{"formula": "O₂Si-back-bonded Si dangling bond near the SiO₂/Si(110) interface", "case": "1.4 Å into the amorphous SiO2 from interface 1, total charge 0, reaction: Si-F + H2O → Si-OH + HF", "xc": "RPBE", "remark": "one path at one site in one model; the products have a lower arrangement; not checked against measurements", "energy of the final state relative to the neutral passivated site alone and H2O in the gas [eV]": 1.53}
{"formula": "Si dangling bond back-bonded to three C atoms near the SiO₂/4H-SiC(112̄0) interface", "case": "0.8 Å into the 4H-SiC from interface 1, total charge 0, reaction: Si-H + H2O → Si-OH + H2", "xc": "HSE06", "remark": "one path at one site in one model; the products have a lower arrangement; not checked against measurements", "energy of the final state relative to the neutral passivated site alone and H2O in the gas [eV]": 1.19}